According to r2SCAN on r2SCAN+rVV10 geometries, Nd substituting for Al at the 180° domain wall on (11-20) in wurtzite AlN (defect in the 0 charge state, armchair inversion domain wall, 1 defect/107 Å² of wall) (remark: not checked against measurements) has a binding energy between defect and domain wall, Eb > 0 for attraction of 0.045 eV and an energy difference between the two domains (absolute value) of 0.000 eV. At the r2SCAN+rVV10 level, Nb_Mo in free-standing monolayer Janus 2H-MoSSe (remark: such values missed their lab check) shows a (0/+) thermodynamic transition level above the valence band edge of -0.25 eV, a (0/+) thermodynamic transition level below the conduction band edge of 1.92 eV, a (+1/0) charge transition level relative to the vacuum level of -6.13 eV, a (-/0) thermodynamic transition level above the valence band edge of 0.52 eV, a (-/0) thermodynamic transition level below the conduction band edge of 1.15 eV and a (0/-1) charge transition level relative to the vacuum level of -5.36 eV. According to a collision-limit estimate on ωB97M(2)//PBE0-D3(BJ), the gas-phase reaction ReCl2 → ReCl + Cl (remark: not checked against measurements; a ground state's spin is unsure) has a maximum possible log10 k∞ at 200 °C, k∞ in s⁻¹ of -33.7, a maximum possible log10 k∞ at 300 °C, k∞ in s⁻¹ of -24.9 and a maximum possible log10 k∞ at 400 °C, k∞ in s⁻¹ of -18.7. At the r2SCAN level, an O atom (bonded to 2 In and 1 Zn at 1.94 to 2.14 Å) in a-InGaZnO (In:Ga:Zn = 2:1:1) (pristine structure from quench run 4) (remark: such values missed their lab check; a learned potential made the glass) shows a nuclear quadrupole coupling constant C_Q of ¹⁷O of 5.32 MHz and a quadrupolar asymmetry parameter ηQ of 0.37.